First-principles data

We ran HSE on CuAlSnS4 (space group Imma) and found that its calculated least direct gap is 1.53 eV and its calculated band gap with spin-orbit coupling is 1.46 eV.